crystal	space group	system	functional	result
Gd2Au5Al10Si2	I4/mmm	(105) surface, ending in Gd over Al	r2SCAN	γ_surf 1.18 J/m^2
C3H6CdO6	C2/c	-	r2SCAN+rVV10	area-normalized exfoliation energy 18.3 meV/Å²; E_exf per atom 31 meV per atom; interlayer binding energy without relaxation of the isolated layer 33.6 meV/Å²; ionization potential (IP) of the isolated layer 6.59 eV; electron affinity of the monolayer 1.76 eV
(1 0 0) yttrium pentaphosphide surface	P21/m	half a plane of Y termination above 3 P, from the bulk band edges	r2SCAN	electron affinity χ 4.30 eV
A-type lanthanum sesquioxide	-	W_La defect	HSE06	(+2/+3) thermodynamic transition level above the valence band edge 3.17 eV; (+2/+3) thermodynamic transition level below the conduction band edge 2.11 eV; (-1/0) thermodynamic transition level above the valence band edge 4.21 eV; (-1/0) thermodynamic transition level below the conduction band edge 1.06 eV; (-3/-1) thermodynamic transition level above the valence band edge 4.61 eV; (-3/-1) thermodynamic transition level below the conduction band edge 0.67 eV